RbBaUO4 (#107) | r2SCAN+U | mean electron mass: 3.00 m_e
CdSnAsP (#24) | r2SCAN+rVV10 | mean electron mass: 0.05 m_e
AlRhNpO6 (#102) | r²SCAN | mean electron mass: 4.80 m_e
NaPuSnCl6 (#163) | r2SCAN+rVV10 | mean electron mass: 27.00 m_e